Calculated properties

vacancy on the C sublattice near the nitrided SiO2/4H-SiC interface on the polar faces, 5.8 Å into the 4H-SiC from interface 2, the C face, (000-1), of 4H-SiC against nitrided SiO2, at a site bonded to 4 Si
functional: TASK
remark: one site in one model; the same calculation in HSE06 missed its lab check
disproportionation energy U_eff for 2 D^q → D^(q+1) + D^(q−1), q = +1: 0.10 eV
disproportionation energy U_eff for 2 D^q → D^(q+1) + D^(q−1), q = 0: 1.13 eV
disproportionation energy U_eff for 2 D^q → D^(q+1) + D^(q−1), q = -1: -0.16 eV

4H-SiC [P63mc], F on C's site next to a vacancy of C, on the quasi-cubic site of C and the quasi-cubic site of C, net spin 0 μB at charge +3 and 1 μB at charge +2, in a metastable form at charge +3
functional: HISS + one-dimensional multiphonon theory with HSE06 coupling
remark: from an extrapolated curve; other routes probably dominate; such values missed their lab check badly, and real capture can be far faster
electron trapping cross-section at 300 K, direct multiphonon mechanism, trap charge +3 before capture: 2.7e-23 cm²

beta-Si3N4, defect pair of silicon-site carbon and silicon-site titanium (C_Si–Ti_Si), charge -1, spin 1/2, about Cs symmetry, nucleus: Si with 4 N at 1.71 to 1.73 Å, 3.15 Å from the atom with the most spin
functional: r2SCAN on HSE06 geometries
remark: the isotropic part lacks core polarization
²⁹Si isotropic hyperfine coupling constant: -8.94 MHz
silicon-29 dipolar hyperfine coupling constant (A∥ − A_iso)/2: -0.81 MHz

ScSi(010) slab with one Sn atom substituted at the Si site 2.1 Å below its Sc-terminated surface, axes c < a < b
functional: RPBE on rescaled rev-vdW-DF2 geometries
remark: the same calculation in rev-vdW-DF2 missed its lab check on pure metals
E_f(Sn_Si) with μ_Sn from solid α-Sn and μ_Si from solid Si: 1.01 eV

monoclinic HfO2 [P21/c], Os on Hf's site, charge +3, spin 1/2, about C1 symmetry, nucleus: Hf with 7 O at 2.03 to 2.27 Å, 3.46 Å from the atom with the most spin
functional: r2SCAN on HSE06 geometries
spin density integrated over the atom's Voronoi cell: 0.005 electrons

MgO(100) surface without adsorbates, reaction NH3 → NH2* + H* (dissociative adsorption), 1.41 nm² supercell
functional: RPBE//r2SCAN+rVV10
remark: not checked against measurements
reactant adsorption energy (negative if bound): -0.24 eV

(2×1)-reconstructed diamond(100) surface, each dimer carbon bonded to a single H, etch step (*C)2(*CH)CH + H2O(g) → (*C)(*CH)CH(OH) + *CH (H2O breaking the C-C back bond), cell area 1.01 nm²
functional: r2SCAN+rVV10
zero-point energy term ΔZPE in the reaction barrier from the adsorbed state: -0.01 eV
transition-state ZPVE relative to that of the separated reactants: 0.00 eV
ΔZPE for reactant adsorption: 0.01 eV
zero-point energy difference, product minus isolated reactants: 0.21 eV

ZnSnO3 in non-crystalline form, reaction Zn-O + H2O → Zn-OH + H-O of one molecule with one Zn-O bond, for one 2 Å Zn–O bond chosen for a low-energy transition state, attacked Zn bonded to 4 O, leaving O bonded to 2 Zn and 1 Sn at 97° and 125° to that bond
functional: PBE0-D3(BJ) on r2SCAN+rVV10 geometries
remark: barely checked against measurements; a learned potential made the glass; other bonds change too; probably about 0.2 eV too low, to judge by coupled cluster on molecules; the search is unsure in glasses with a metal; includes the molecule's move from another atom, where it may react more easily
reaction barrier measured from the molecule's most stable state beside the bond: 0.51 eV